Computed values

| crystal | space group | functional | remark | result |
|---|---|---|---|---|
| IrNiRu2 | P3m1 | GGA-PBE | - | mean density of states in a window of roughly ±0.2 eV centred on E_F 0.988 states/eV per atom; Fermi velocity averaged over the Fermi surface 3.997 10⁵ m/s |
| WMoNSi | Pmm2 | GGA-PBEsol | - | theoretical E_g 0.0 eV |
| BNO4 | I-4 | r²SCAN | doubtful | CBM effective mass 2.12 m₀ |
| BaAlGeH | P3m1 | GGA-PBEsol | - | isotropic shear modulus μ (Hill approximation) 40.10 GPa; Hill Young's modulus E_H 95.25 GPa; elastic stiffness coefficient c11 129.8 GPa; elastic stiffness coefficient c12 29.78 GPa; elastic stiffness coefficient c13 25.76 GPa; elastic stiffness coefficient c33 62.81 GPa |